DFT results

Y₂Ni₂Sb (space group P4/mbm) was studied in r2SCAN, where its G equals 37.0 GPa, its elastic modulus equals 97.9 GPa, its Poisson's ratio ν equals 0.32, its volumetric mass density equals 6.99 g/cm^3, its bulk modulus (K) equals 92.0 GPa and its universal anisotropy index A^U equals 0.13.
Pt₄Cu₁₅Au (space group P4/mmm) was studied in r2SCAN, where its volume-normalized absorption cross section of a small nanosphere in water (400–700 nm) equals 19 μm²/μm³ and its volume-normalized absorption cross section of a small nanosphere in water (700–1350 nm) equals 4.1 μm²/μm³.
ordered Mg₃In₀.₇₅Al₀.₂₅ (space group P4/mmm) was studied in r2SCAN, where its cell volume per atom equals 22 Å^3/atom.
ScPuO₄ (space group R-3m) was studied in r²SCAN+U, where its opposite-spin valence band edge below the VBM equals 0.67 eV and its spin splitting between the conduction band edges equals 1.09 eV.